{"compound": "the aqueous cleavage of the Ge-Ge bond of Ge(SiH3)2(OH)-GeH3 (a cluster model of SiGe) by HF2⁻", "system": "3 further explicit waters, etchant at 1 mol/L, direct path with no adduct", "method": "LC-ωPBE-D3(BJ)/SMD//B3LYP-D4", "remark": "this method missed its lab check; in ωB97M-V/SMD it lies below a neighboring minimum, so is no barrier from that side", "Gibbs free energy of TS3 (H transfer) relative to the separated reactants at 25 °C [kJ mol⁻¹]": 143.7}
{"compound": "bare Cu(111) surface relative to amorphous SiO2 with 4.1 OH nm⁻²", "system": "initial uptake of HfI4 after the inhibitor butanethiol (100 Pa; a layer with a one-molecule gap in each cell wherever it stays), precursor supplied at 10 Pa", "method": "transition-state theory on r²SCAN+rVV10 (no better than guessing on published processes)", "remark": "this method missed its lab check on sticking probabilities; first steps on ideal surfaces, not a film's selectivity; one patch of a glass that a learned potential made; the limits are for a further step that takes 1 s or no time; the reference surface relaxed to a lower form; the slab has a lower form; this approach missed its lab check on selectivity; uptake on Cu(111) is rough", "lower limit of log_10[R_uptake(Cu(111))/R_uptake(SiO2)] at 150 °C": -15.6, "lower limit of log_10[R_uptake(Cu(111))/R_uptake(SiO2)] at 250 °C": -15.9, "upper bound for the uptake rate on Cu(111) relative to that on SiO2, as log10, at 150 °C": -11.7, "upper bound for the uptake rate on Cu(111) relative to that on SiO2, as log10, at 250 °C": -10.6}
{"compound": "HBr-adsorbed InP(110) (surface density 4.1 HBr nm⁻², no preadsorbed species)", "system": "cell area 1.47 nm²", "method": "RPBE//r²SCAN+rVV10", "remark": "r2SCAN+rVV10 missed its lab check on level shifts", "shift of the vacuum level from the unmodified surface, relative to the potential deep in the slab [eV]": 1.09}
{"compound": "cubic elemental tantalum", "space_group": "Im-3m, No. 229", "system": "stretched along [111] with all other stress components relaxed to a constant 4 GPa hydrostatic pressure, stress and strain in excess of their hydrostatic values", "method": "r²SCAN", "remark": "the structure may change to another form before the highest stress; past the first instability in r2SCAN", "strain perpendicular to both the pulling direction and [1-10] at 22.5% axial extension [%]": -6.2, "strain perpendicular to both the pulling direction and [1-10] at 25% axial extension [%]": -6.7, "strain perpendicular to both the pulling direction and [1-10] at 27.5% axial extension [%]": -7.1, "strain perpendicular to both the pulling direction and [1-10] at 30% axial extension [%]": -7.5, "strain perpendicular to both the pulling direction and [1-10] at 32.5% axial extension [%]": -8.0, "strain perpendicular to both the pulling direction and [1-10] at 35% axial extension [%]": -8.4}
{"compound": "SiMe3(NHSiMe3) adsorbed on Si(100)-(2×1), with one NH2 and one H on each dimer, and every NH2 on the same side of the row", "system": "non-dissociative adsorption, θ = 0.85 nm⁻²", "method": "RPBE-D3//r²SCAN+rVV10", "remark": "not checked against measurements", "adsorption energy, defined as E(adsorbate/surface) − E(surface) − E(free adsorbate) [eV]": -0.67}
{"compound": "Hf0.5Zr0.5O2 with the monoclinic P21/c structure, Tm acceptors on 18.8% of the cation sublattice, O-site vacancies (4.69%) providing charge compensation", "system": "0 GPa, Hf13Zr13Tm6O61 quasirandom supercell, single configuration", "method": "r²SCAN+rVV10", "O effective coordination number": 3.4, "mean bond length at O sites [Å]": 2.141}
{"compound": "low-density amorphous structure of InGaZnO4 at 5.24 grams per cubic centimetre", "system": "Ga atom (neighbours O at 1.81, 1.83, 1.84 and 1.90 Å; nearest metal Zn at 2.74 Å), pristine, quenched model 4", "method": "r²SCAN ΔSCF", "remark": "not checked against measurements; a learned potential made the glass", "ΔBE(Ga 2p) relative to the Ga mean in the defect-free film [eV]": -0.35}
{"compound": "non-crystalline Al2O3 carrying 7.2 OH per nm² of surface", "system": "O atom (bonded to C and Hf, and to Al of the surface; O-C 1.42 Å, O-Hf 2.33 Å, O-surface Al 1.85 Å) of intact adsorbed Hf(OMe)4, adsorbate coverage of 0.90 per nm²", "method": "HSE06 ΔSCF on r²SCAN+rVV10 geometries", "remark": "its lab check passed, but had no case like this; one small patch, and a learned potential made the glass; the surface is metastable, as it has a lower form; partly dissociated, with a bond stretched by over 18%; a bond of the surface opens", "O 1s binding energy (referenced to the vacuum level of the adsorbate-free surface, calibrated to one measured line) [eV]": 536.58, "O 1s BE shift from the substrate signal [eV]": 0.59}
{"compound": "gaseous isopropoxodimethylaluminium (AlMe2(OiPr))", "system": "Al atom (bonded to O and 2 C), isolated-molecule calculation", "method": "r²SCAN ΔSCF on r²SCAN+rVV10 geometries", "remark": "its lab check passed, but lacked some of these elements; its calibration, in a metal, may not carry over", "Al 2p3/2 CEBE (vs. vacuum, calibrated to one measured line) [eV]": 79.44}
{"compound": "Si DB backed by three C atoms near the 4H-SiC(0001)/Al2O3 interface", "system": "0.8 Å into the 4H-SiC from interface 1, the Si face, (0001), of 4H-SiC against Al2O3, total charge 0, reaction: Si• + HF → Si-F + H", "method": "r²SCAN + harmonic transition-state theory", "remark": "one path at one site in one model; a route with other bond changes is lower; only H's modes are counted, with one too many at the saddle; no tunnelling; not checked against measurements", "k_H/k_D for the forward reaction at 125 °C": 2.5, "k_H/k_D for the forward reaction at 400 °C": 1.5, "kinetic isotope effect on the reverse rate constant, k_H/k_D, at 125 °C": 0.9, "kinetic isotope effect on the reverse rate constant, k_H/k_D, at 400 °C": 0.9}
{"compound": "3C-carborundum", "system": "point defect Mg_i, charge state +2, free-carrier scattering neglected, defect concentration 1 × 10²⁰ cm⁻³", "method": "r²SCAN + T-matrix and Boltzmann transport", "remark": "this method missed its lab check on dopants that give free carriers; the defect's scattering is probably a little low; may not be converged in the phonon mesh", "reduction in lattice thermal conductivity at 300 K [%]": 45, "increase in thermal resistivity at 300 K [m K/kW]": 1.6}
{"compound": "hydroxyl-covered monoclinic HfO2(-111) with OH densities of 2.3 nm⁻² (terminal) and 2.3 nm⁻² (bridging)", "system": "Cl atom (in Cl3MoO; bonded to Mo, and to Hf of the surface; Cl-Mo 2.47 Å, Cl-surface Hf 2.70 Å; one of 2 alike) of the adsorbed product of the step O-H* + MoOCl4 → O-MoOCl3* + HCl, adsorbate coverage of 0.76 per nm²", "method": "HSE06 ΔSCF on r²SCAN+rVV10 geometries", "remark": "its lab check passed, but had no case like this; the product may have lower forms", "Cl 2p3/2 binding energy (referenced to the vacuum level of the adsorbate-free surface, calibrated to one measured line) [eV]": 204.03}
{"compound": "decomposition of surface-bound CH3C(C)O to CH3CC* and O* on Ru/Si-terminated CsCl-type RuSi (110)", "method": "optB88-vdW//rev-vdW-DF2", "remark": "the same calculation in rev-vdW-DF2 missed its lab check; the barrier may be far too high, as the path may not begin at the reactant's lowest pose", "forward barrier E_a,fwd, referenced to the adsorbed reactant [eV]": 0.88}
{"compound": "gaseous SnMe3(NHtBu)⁻", "system": "doublet, anion of: (tert-butylamido)trimethyltin", "method": "ωB97X-D3(BJ)", "remark": "the ion is at best metastable", "zero-point vibrational energy (ZPVE) [eV]": 6.593}
{"compound": "Si4O5N2 on Si(001)", "system": "Si dangling bond (backed by three Si, a model of the Pb1 centre) near the interface, 1.0 Å into the Si from interface 2, total charge -1, reaction: Si-H → bare Si + H in a nearby bond", "method": "r²SCAN + harmonic transition-state theory", "remark": "one path at one site in one model; the products have a lower arrangement; a carrier stays in the bands, so the reacting atoms have another charge; only H's modes are counted, with one too many at the saddle; no tunnelling; the same calculation in HSE06 missed its lab check", "kinetic isotope effect on the reverse rate constant, k_H/k_D, at 125 °C": 1.4, "kinetic isotope effect on the reverse rate constant, k_H/k_D, at 400 °C": 1.2}
{"compound": "oxidation of the Si–Ge bond in the SiGe cluster model SiH(GeH3)(OH)-GeH3 by HO2⁻ in water", "system": "multistep oxidation in 1 M etchant with 3 extra explicit solvent waters", "method": "r²SCAN-D4/SMD//B3LYP-D4", "remark": "this method missed its lab check; the change with temperature is unreliable; ωB97M-V's barriers for Ge and SiGe are far above those from measured etch rates", "base-10 logarithm of the per-bond Eyring rate in s⁻¹ at 80 °C and an etchant concentration of 1 mol L⁻¹": 7.1}